Computed values

| formula | symmetry | functional | formation energy of a 5 nm particle, from slabs that a learned potential alone relaxed [eV per atom] |
|---|---|---|---|
| SrTa2O6 | P4/mmm | r2SCAN, with faces that PET-OMat relaxed and DFT didn't | -3.173 |